trisilylamine adsorbed on bare Pt(111), coverage 0.94 per nm², reacted: split into Si3NH3 (on Pt) and 6 × H (on Pt), 6 Si-H bonds opened
functional: r2SCAN+rVV10
shortest bond from adsorbate Si to surface Pt: 2.30 angstrom
shortest bond from adsorbate N to surface Pt: 2.37 angstrom
shortest bond from adsorbate H to surface Pt: 1.72 angstrom